Calculated properties

[r2SCAN+rVV10] C16H36N4NiO4P2S4 [P-1]: nearest-neighbour bond length d(N–H) = 1.01 Å, nearest-neighbour bond length d(H–C) = 1.09 Å, nearest-neighbour bond length d(N–C) = 1.31 Å, nearest-neighbour bond length d(C–O) = 1.47 Å, nearest-neighbour bond length d(P–O) = 1.57 Å, nearest-neighbour bond length d(C–S) = 1.76 Å
[DFT-r2SCAN] Zn2Rh5Fe [I4/mmm]: nearest-neighbour bond length d(Rh–Zn) = 2.62 Å, nearest-neighbour bond length d(Fe–Rh) = 2.64 Å, Rh–Rh nearest-neighbor distance = 2.64 Å
[DFT-r2SCAN] In3Au4Sr2 [Cmce]: nearest-neighbour bond length d(Au–In) = 2.74 Å, nearest-neighbour bond length d(Sr–Au) = 3.32 Å
[DFT-r2SCAN] Ga2Mn3MoC2 [P3m1]: nearest-neighbour bond length d(Mn–C) = 1.98 Å, nearest-neighbour bond length d(Mo–C) = 2.11 Å, nearest-neighbour bond length d(Mn–Ga) = 2.65 Å
[DFT-r2SCAN] Ni3ZnGa3 [Ia-3d]: nearest-neighbour bond length d(Ni–Ga) = 2.42 Å, nearest-neighbour bond length d(Ni–Zn) = 2.45 Å
[r2SCAN+rVV10] CdAgTeBr [R3m]: nearest-neighbour bond length d(Ag–Te) = 2.71 Å, nearest-neighbour bond length d(Cd–Br) = 2.73 Å
[r2SCAN+U] IrFeK2O6 [Fm-3m]: nearest-neighbour bond length d(Ir–O) = 1.90 Å, nearest-neighbour bond length d(Fe–O) = 2.02 Å, nearest-neighbour bond length d(K–O) = 2.77 Å
[DFT-r2SCAN] SrRh2Al5 [Immm]: nearest-neighbour bond length d(Rh–Al) = 2.36 Å, nearest-neighbour bond length d(Sr–Rh) = 3.36 Å